First-principles data

compound	case	method	minimum nonbonded N(ads)···B(surf) distance [Å]	largest-magnitude change in N-N bond length on adsorption (signed) [Å]
N2 on an isolated h-BN monolayer (no support)	coverage 0.74 per nm², intact	r2SCAN+rVV10	3.32	0.001